formula	symmetry	theory	result
Ce3SbSe2	P-3m1	r2SCAN+rVV10	Ce–Se nearest-neighbor distance 3.03 Å; Ce–Sb nearest-neighbor distance 3.16 Å
Sr6Y2Ga4O15	C2	DFT (r2SCAN)	Ga–O nearest-neighbor distance 1.81 Å; Y–O nearest-neighbor distance 2.20 Å; Sr–O nearest-neighbor distance 2.37 Å
SrLaIn4	F-43m	DFT (r2SCAN)	NN In–In separation 3.09 Å; La–In nearest-neighbor distance 3.63 Å; Sr–In nearest-neighbor distance 3.63 Å
LiCaRuF6	P-31c	DFT (r2SCAN)	Ru–F nearest-neighbor distance 2.00 Å; Li–F nearest-neighbor distance 2.03 Å; Ca–F nearest-neighbor distance 2.27 Å
Ba3Cu2	P-3m1	DFT (r2SCAN)	Ba–Cu nearest-neighbor distance 3.37 Å
Mn3Al9Si	P63/mmc	DFT (r2SCAN)	Mn–Al nearest-neighbor distance 2.44 Å; Mn–Si nearest-neighbor distance 2.44 Å
V5CrGa2	P-4m2	DFT (r2SCAN)	NN V–V separation 2.37 Å; V–Cr nearest-neighbor distance 2.41 Å; V–Ga nearest-neighbor distance 2.68 Å
Rb3KF4	Pm-3m	DFT (r2SCAN)	K–F nearest-neighbor distance 2.78 Å; Rb–F nearest-neighbor distance 2.78 Å
KPa2O5F	P4/mmm	DFT (r2SCAN)	Pa–O nearest-neighbor distance 2.14 Å; Pa–F nearest-neighbor distance 2.33 Å; K–O nearest-neighbor distance 2.97 Å
LaGdTl6	P4/mmm	DFT (r2SCAN)	Gd–Tl nearest-neighbor distance 3.36 Å; NN Tl–Tl separation 3.36 Å; La–Tl nearest-neighbor distance 3.40 Å
HfZrAu2Ga2	P-6m2	DFT (r2SCAN)	Au–Ga nearest-neighbor distance 2.56 Å; Hf–Au nearest-neighbor distance 2.87 Å; Zr–Ga nearest-neighbor distance 2.88 Å
C7H3Br2NO	P-1	r2SCAN+rVV10	H–O nearest-neighbor distance 0.98 Å; C–H nearest-neighbor distance 1.08 Å; C–N nearest-neighbor distance 1.16 Å; C–O nearest-neighbor distance 1.33 Å; NN C–C separation 1.38 Å; C–Br nearest-neighbor distance 1.89 Å
Mg2FeNi5B2	P4/mbm	DFT (r2SCAN)	Ni–B nearest-neighbor distance 2.03 Å; Mg–B nearest-neighbor distance 2.47 Å; Fe–Ni nearest-neighbor distance 2.48 Å
Cs3YSc2Se6	C2/m	r2SCAN+rVV10	Sc–Se nearest-neighbor distance 2.75 Å; Y–Se nearest-neighbor distance 2.86 Å; Cs–Se nearest-neighbor distance 3.49 Å
Dy4O4Se3	Amm2	DFT (r2SCAN)	Dy–O nearest-neighbor distance 2.20 Å; NN Se–Se separation 2.46 Å
CsCuHfTeSe2	P21/m	r2SCAN+rVV10	Cu–Se nearest-neighbor distance 2.48 Å; Hf–Se nearest-neighbor distance 2.59 Å; Cu–Te nearest-neighbor distance 2.60 Å; Cs–Se nearest-neighbor distance 3.56 Å
Ba2CeMoO6	I4/m	r2SCAN+U	Mo–O nearest-neighbor distance 2.01 Å; Ce–O nearest-neighbor distance 2.21 Å; Ba–O nearest-neighbor distance 2.83 Å
La2Se3	P-3m1	r2SCAN+rVV10	La–Se nearest-neighbor distance 2.91 Å
Ti2Pd3Pt	Cmmm	DFT (r2SCAN)	Ti–Pd nearest-neighbor distance 2.71 Å; Ti–Pt nearest-neighbor distance 2.72 Å; NN Pd–Pd separation 2.74 Å
Cr4GaGeN2	P-6m2	DFT (r2SCAN)	Cr–N nearest-neighbor distance 2.02 Å; Cr–Ge nearest-neighbor distance 2.59 Å; Cr–Ga nearest-neighbor distance 2.67 Å
BaGa2GeSe6	C2/c	r2SCAN+rVV10	Ga–Se nearest-neighbor distance 2.37 Å; Ge–Se nearest-neighbor distance 2.37 Å; Ba–Se nearest-neighbor distance 3.27 Å
Sc2S3-type Yb2Se3	-	r2SCAN+rVV10	Yb–Se nearest-neighbor distance 2.80 Å
Fr2NpS3	C2/c	r2SCAN+rVV10	Np–S nearest-neighbor distance 2.51 Å; Fr–S nearest-neighbor distance 3.54 Å
Pd15AgSn4	P4/mmm	DFT (r2SCAN)	Pd–Sn nearest-neighbor distance 2.77 Å; NN Pd–Pd separation 2.81 Å; Pd–Ag nearest-neighbor distance 2.82 Å
Rb3CoF6	C2/m	r2SCAN+U	Co–F nearest-neighbor distance 1.91 Å; Rb–F nearest-neighbor distance 2.67 Å
Mg2PtZn6	C2/m	DFT (r2SCAN)	NN Zn–Zn separation 2.48 Å; Pt–Zn nearest-neighbor distance 2.57 Å; Mg–Zn nearest-neighbor distance 2.82 Å
Sr2Pb	Pnma	DFT (r2SCAN)	Sr–Pb nearest-neighbor distance 3.35 Å
RuSbTe	Pmn21	DFT (r2SCAN)	Ru–Sb nearest-neighbor distance 2.62 Å; Ru–Te nearest-neighbor distance 2.64 Å
WNiPt6	I4/mmm	DFT (r2SCAN)	Ni–Pt nearest-neighbor distance 2.65 Å; W–Pt nearest-neighbor distance 2.65 Å; NN Pt–Pt separation 2.75 Å
Cs2CuPdO4	Amm2	r2SCAN+U	Cu–O nearest-neighbor distance 1.82 Å; Pd–O nearest-neighbor distance 1.97 Å; Cs–O nearest-neighbor distance 2.96 Å
MnCo5Ga6	Immm	DFT (r2SCAN)	Co–Ga nearest-neighbor distance 2.44 Å; Mn–Ga nearest-neighbor distance 2.56 Å
Li3IrH4	Cmcm	DFT (r2SCAN)	Ir–H nearest-neighbor distance 1.67 Å; Li–H nearest-neighbor distance 1.92 Å